With DFT (r2SCAN), we obtain for F segregant at the coincidence interface between Cu(111) and β-Si3N4(0001) (one impurity atom per 0.50 nm², near-coincidence match of 9:1 surface cells, in-plane rotation 0°, misfit accommodated by straining Si3N4 -0.3% and -0.3%) (remark: this method missed its lab check; an idealized interface, with no sites tried inside the Si3N4; the conductor would break within itself first; the fracture surfaces are metastable) a change in Griffith work of interfacial separation per solute atom (Rice-Wang, negative if embrittling), solute on the copper fracture surface of -0.21 eV and a segregation-induced change in ideal work of fracture per unit area, solute ending up on the Cu fracture surface of -0.07 J/m2. Calculations on interfacial Co in the coincidence cell of Cu(111) on Ta-terminated trigonal Ta2N(0001) (one impurity atom per 0.72 nm², near-coincidence match of 13:9 surface cells, in-plane rotation 13.9°, misfit accommodated by straining Ta2N -1.2% and -1.2%) with RPBE (remark: the same calculation in r2SCAN missed its lab check; an idealized interface, with no sites tried inside the Ta2N; the conductor would break within itself first) yield a change in Griffith work of interfacial separation per solute atom (Rice-Wang, negative if embrittling), solute on the copper fracture surface of 0.38 eV. With RPBE, we obtain for Cu occupying a Ni site at the coincidence-site-lattice Σ7 (321)[-111] symmetric tilt boundary in CsCl-type NiAl (1 solute atom per 0.92 nm²) (remark: not checked against measurements) a Rice-Wang ΔW_sep per solute, most favorable free-surface site on either side of the fracture (< 0 embrittling) of -0.19 eV. Calculations on chlorine segregated at the Cu(111)∥C-terminated 3C-SiC(-1-1-1) coincidence interface (one impurity atom per 0.72 nm², near-coincidence match of 13:9 surface cells, in-plane rotation 13.9°, misfit accommodated by straining SiC -1.4% and -1.4%) with DFT (PBEsol) (remark: the same calculation in r2SCAN missed its lab check; an idealized interface, with no sites tried inside the SiC; includes a transfer of charge that parted faces wouldn't have) yield a free-surface minus interface segregation energy per solute atom (Rice-Wang, negative = embrittling), with the solute on the SiC fracture surface of -2.97 eV. Calculations on As substituting for Si at the tetragonal WSi2(110)/Ti-terminated TiN(111) coincidence interface (one impurity atom per 0.71 nm², near-coincidence match of 4:9 surface cells, in-plane rotation 0.2°, misfit accommodated by straining TiN 1.2% and 0.4%) with DFT (r2SCAN) (remark: this method missed its lab check; an idealized interface, with no sites tried inside the TiN; the conductor would break within itself first) yield a free-surface minus interface segregation energy per solute atom (Rice-Wang, negative = embrittling), with the solute on the WSi2 fracture surface of -0.66 eV and a solute-induced change in the work of separation per unit area, with the solute left on the WSi2 fracture surface of -0.15 J/m2. With DFT (PBEsol), we obtain for Co at the Σ7 symmetric tilt grain boundary with [0001] tilt axis and (21-30) boundary plane in hcp Ru (1 solute atom per 0.61 nm²) (remark: only its sign in r2SCAN was checked against measurements; the host has moments that may be an artifact) a Rice-Wang ΔW_sep per solute, most favorable free-surface site on either side of the fracture (< 0 embrittling) of -0.19 eV. Calculations on Sn-doped Σ13 (510)[001] symmetric tilt grain boundary in bcc Mo (1 solute atom per 0.76 nm²) with DFT (r2SCAN) (remark: only its sign was checked against measurements) yield a Δ(2γ_int) per solute atom in the Rice-Wang model, solute in the as-cleaved position (negative = embrittling) of -1.65 eV and a change in the Griffith work of interfacial separation due to the solute (solute left at the site where cleavage finds it) of -0.35 J/m2. With DFT (r2SCAN), we obtain for Mn substituting for Al at the metastable form of the Σ5 (310)[001] symmetric tilt grain boundary in θ-CuAl2 (one solute atom per 0.91 nm²) (remark: not checked against measurements) a Δ(2γ_int) per solute atom in the Rice-Wang model, solute in the as-cleaved position (negative = embrittling) of 0.39 eV, a change in the Griffith work of interfacial separation due to the solute (solute left at the site where cleavage finds it) of 0.07 J/m2 and a segregation energy at the free surface without solute redistribution after cleavage, zero at a substitutional site in bulk CuAl2 (negative = segregates) of 0.00 eV. Calculations on oxygen atom occupying an interstitial hole at the (111) twin grain boundary in MnP-type NiSi (1 solute atom per 1.14 nm²) with RPBE (remark: not checked against measurements; the cut leaves faces that lie above the crystal's plain ones) yield a Rice-Wang ΔW_sep per solute, most favorable free-surface site on either side of the fracture (< 0 embrittling) of -1.84 eV. With DFT (r2SCAN), we obtain for Sn at the Cu(111)/Ti(0001) coincidence interface (one impurity atom per 0.66 nm², near-coincidence match of 4:3 surface cells, in-plane rotation 30°, misfit accommodated by straining the titanium -0.6% and -0.6%) (remark: this method missed its lab check; an idealized interface, with no sites tried inside the Ti; the conductor would break within itself first) a change in Griffith work of interfacial separation per solute atom (Rice-Wang, negative if embrittling), solute on the titanium fracture surface of -1.23 eV and a segregation-induced change in ideal work of fracture per unit area, solute ending up on the Ti fracture surface of -0.30 J/m2. Calculations on interstitial O at the RuAl(110)/Ti-terminated TiN(111) interface (one impurity atom per 1.64 nm², near-coincidence match of 13:21 surface cells, in-plane rotation 11.3°, misfit accommodated by straining TiN 1.7% and -1.2%) with RPBE (remark: the same calculation in r2SCAN missed its lab check; an idealized interface, with no sites tried inside the TiN; the conductor would break within itself first) yield a free-surface minus interface segregation energy per solute atom (Rice-Wang, negative = embrittling), with the solute on the RuAl fracture surface of -0.19 eV. With RPBE, we obtain for Al substituting for Co at the coincidence interface of Si-terminated CoSi2(111) with Ru(0001) (one impurity atom per 0.86 nm², near-coincidence match of 7:13 surface cells, in-plane rotation 5.2°, misfit accommodated by straining the ruthenium 2% and 2%) (remark: the same calculation in r2SCAN missed its lab check; an idealized interface, with no sites tried inside the Ru; the conductor would break within itself first) a change in Griffith work of interfacial separation per solute atom (Rice-Wang, negative if embrittling), solute on the ruthenium fracture surface of 0.62 eV. With RPBE, we obtain for F segregant at the N-terminated Ir(111)/TiN(111) coincidence interface (one impurity atom per 1.02 nm², near-coincidence match of 16:13 surface cells, in-plane rotation 13.9°, misfit accommodated by straining TiN 0.8% and 0.8%) (remark: the same calculation in r2SCAN missed its lab check; an idealized interface, with no sites tried inside the TiN) a change in Griffith work of interfacial separation per solute atom (Rice-Wang, negative if embrittling), solute on the iridium fracture surface of -0.97 eV. With DFT (PBEsol), we obtain for Ir (fcc) sigma-9 (221)[1-10] symmetric tilt boundary containing Cl (1 solute atom per 0.89 nm²) (remark: only its sign in r2SCAN was checked against measurements) a Δ(2γ_int) per solute atom in the Rice-Wang model, solute in the as-cleaved position (negative = embrittling) of -3.54 eV. Calculations on Al segregant at the N-terminated Rh(111)/TiN(111) coincidence interface (one impurity atom per 1.00 nm², near-coincidence match of 16:13 surface cells, in-plane rotation 13.9°, misfit accommodated by straining TiN -0.4% and -0.4%) with DFT (r2SCAN) (remark: this method missed its lab check; an idealized interface, with no sites tried inside the TiN; the host has moments that may be an artifact) yield a change in Griffith work of interfacial separation per solute atom (Rice-Wang, negative if embrittling), solute on the rhodium fracture surface of -0.08 eV and a segregation-induced change in ideal work of fracture per unit area, solute ending up on the Rh fracture surface of -0.01 J/m2. With DFT (PBEsol), we obtain for interstitial N at the coincidence interface of Al3Sc(111) with N-terminated TiN(111) (one impurity atom per 0.87 nm², near-coincidence match of 1:4 surface cells, in-plane rotation 0°, misfit accommodated by straining TiN -3.4% and -3.4%) (remark: the same calculation in r2SCAN missed its lab check; an idealized interface, with no sites tried inside the TiN; the conductor would break within itself first) a free-surface minus interface segregation energy per solute atom (Rice-Wang, negative = embrittling), with the solute on the TiN fracture surface of 0.49 eV. With DFT (PBEsol), we obtain for O solute atom at the Σ3 (111) symmetric tilt grain boundary about [1-10] in fcc Al (1 solute atom per 0.83 nm²) (remark: only its sign in r2SCAN was checked against measurements) a Rice-Wang ΔW_sep per solute, most favorable free-surface site on either side of the fracture (< 0 embrittling) of -0.74 eV. Calculations on interstitial N at the Σ3 (111)[1-10] symmetric tilt grain boundary in CsCl-type RuAl (one solute atom per 0.62 nm²) with DFT (PBEsol) (remark: not checked against measurements; the fracture surfaces are metastable) yield a Rice-Wang ΔW_sep per solute, most favorable free-surface site on either side of the fracture (< 0 embrittling) of -2.13 eV. Calculations on Zr solute atom at the Σ3 (112) symmetric tilt grain boundary about [1-10] in fcc Cu (1 solute atom per 0.63 nm²) with DFT (r2SCAN) (remark: only its sign was checked against measurements) yield a Rice-Wang ΔW_sep per solute, most favorable free-surface site on either side of the fracture (< 0 embrittling) of 0.27 eV and a change in work of separation per unit area (solute at its most stable site on either fracture surface) of 0.07 J/m2. With DFT (r2SCAN), we obtain for C at the coincidence interface of Cu(111) with N-terminated TiN(111) (one solute atom per 0.66 nm², matched at 4:3 surface cells, rotated by 30°, TiN strained by -2.4% and -2.4%) (remark: this method missed its lab check; an idealized interface, with no sites tried inside the TiN) a free-surface minus interface segregation energy per solute atom (Rice-Wang, negative = embrittling), with the solute on the TiN fracture surface of -1.91 eV and a solute-induced change in the work of separation per unit area, with the solute left on the TiN fracture surface of -0.46 J/m2. Calculations on Cl substituting for Ru at the metastable form of the coincidence interface of RuAl(110) with O-terminated α-quartz SiO2(0001) (one impurity atom per 1.26 nm², near-coincidence match of 10:6 surface cells, in-plane rotation 0°, misfit accommodated by straining SiO2 1.1% and -1%) with RPBE (remark: the same calculation in r2SCAN missed its lab check; an idealized interface, with no sites tried inside the SiO2; the partner has distorted; the clean interface may be only metastable; a lower, rearranged form isn't counted; the host has moments that may be an artifact; the interface was relaxed in a higher electronic state; the conductor would break within itself first; the fracture surfaces are metastable; the bare oxygen-rich face may have a lower form) yield a free-surface minus interface segregation energy per solute atom (Rice-Wang, negative = embrittling), with the solute on the RuAl fracture surface of -0.98 eV. With RPBE, we obtain for copper at the Σ5 (210)[001] symmetric tilt grain boundary in fcc rhodium (1 solute atom per 0.81 nm²) (remark: only its sign in r2SCAN was checked against measurements) a Rice-Wang ΔW_sep per solute, most favorable free-surface site on either side of the fracture (< 0 embrittling) of -0.55 eV. Calculations on Cl substituting for Si at the coincidence interface of Si-terminated CoSi2(111) with two sheets of graphene (1 solute atom/1.10 nm², supercell matching 3:7 surface cells, rotation θ = 10.9°, ε(graphene) = 0.1%, 0.1%) with rev-vdW-DF2 (remark: the same calculation in r2SCAN missed its lab check; an idealized interface, with no sites tried inside the graphene) yield a free-surface minus interface segregation energy per solute atom (Rice-Wang, negative = embrittling), with the solute on the CoSi2 fracture surface of -0.12 eV. With RPBE, we obtain for nickel at the Σ5 (210)[001] symmetric tilt grain boundary in fcc silver (1 solute atom per 0.75 nm²) (remark: only its sign in r2SCAN was checked against measurements) a Rice-Wang ΔW_sep per solute, most favorable free-surface site on either side of the fracture (< 0 embrittling) of 0.18 eV. With DFT (PBEsol), we obtain for P substituting for Ni at the coincidence interface of NiAl(110) with Ru(0001) (one solute atom per 0.93 nm², matched at 8:15 surface cells, rotated by 30°, Ru strained by -0.2% and -2.2%) (remark: the same calculation in r2SCAN missed its lab check; an idealized interface, with no sites tried inside the Ru; the conductor would break within itself first) a free-surface minus interface segregation energy per solute atom (Rice-Wang, negative = embrittling), with the solute on the NiAl fracture surface of 0.38 eV. With DFT (PBEsol), we obtain for the P-for-Al substitution at the coincidence-type interphase boundary between (111)-oriented Al3Sc and (0001)-oriented Ru (one impurity atom per 0.87 nm², near-coincidence match of 3:13 surface cells, in-plane rotation 16.1°, misfit accommodated by straining the ruthenium 2.7% and 2.7%) (remark: the same calculation in r2SCAN missed its lab check; an idealized interface, with no sites tried inside the Ru; the conductor would break within itself first) a change in Griffith work of interfacial separation per solute atom (Rice-Wang, negative if embrittling), solute on the ruthenium fracture surface of -0.53 eV. With RPBE, we obtain for interstitial B at the (101) TB in C54-type TiSi2 (1 solute atom per 0.80 nm², axes chosen with a < b < c) (remark: not checked against measurements) a Rice-Wang ΔW_sep per solute, most favorable free-surface site on either side of the fracture (< 0 embrittling) of -1.29 eV. With RPBE, we obtain for F at the W/TiN coincidence phase boundary, (110) plane of W against the N-terminated (111) plane of TiN (one impurity atom per 0.99 nm², near-coincidence match of 14:13 surface cells, in-plane rotation 0.8°, misfit accommodated by straining TiN 0.8% and -2.2%) (remark: the same calculation in r2SCAN missed its lab check; an idealized interface, with no sites tried inside the TiN) a free-surface minus interface segregation energy per solute atom (Rice-Wang, negative = embrittling), with the solute on the TiN fracture surface of -2.64 eV. With RPBE, we obtain for interstitial N at the (112)[1-10] symmetric tilt grain boundary in C11b WSi2 (1 solute atom per 0.82 nm²) (remark: not checked against measurements) a Rice-Wang ΔW_sep per solute, most favorable free-surface site on either side of the fracture (< 0 embrittling) of -2.07 eV. With DFT (r2SCAN), we obtain for titanium segregated at the Ru(0001)∥Si-terminated 3C-SiC(111) coincidence interface (one impurity atom per 0.76 nm², near-coincidence match of 4:3 surface cells, in-plane rotation 30°, misfit accommodated by straining SiC 1.4% and 1.4%) (remark: this method missed its lab check; an idealized interface, with no sites tried inside the SiC; a lower, rearranged form on a fracture surface isn't counted; includes a transfer of charge that parted faces wouldn't have) a free-surface minus interface segregation energy per solute atom (Rice-Wang, negative = embrittling), with the solute on the SiC fracture surface of 1.74 eV and a solute-induced change in the work of separation per unit area, with the solute left on the SiC fracture surface of 0.37 J/m2. With DFT (PBEsol), we obtain for Ru substitution for Si at the Σ11 (113)[1-10] symmetric tilt GB in fluorite CoSi2 (1 solute atom per 0.94 nm²) (remark: not checked against measurements; the fracture surfaces are metastable) a Rice-Wang ΔW_sep per solute, most favorable free-surface site on either side of the fracture (< 0 embrittling) of -0.40 eV. With DFT (PBEsol), we obtain for S substituting for Si at the coincidence interface of tetragonal MoSi2(110) with Ti(0001) (one solute atom per 0.71 nm², matched at 4:9 surface cells, rotated by 0.1°, Ti strained by 2.8% and 2.5%) (remark: the same calculation in r2SCAN missed its lab check; an idealized interface, with no sites tried inside the Ti; a lower structure may exist; a lower, rearranged form isn't counted; the conductor would break within itself first) a free-surface minus interface segregation energy per solute atom (Rice-Wang, negative = embrittling), with the solute on the MoSi2 fracture surface of -0.25 eV.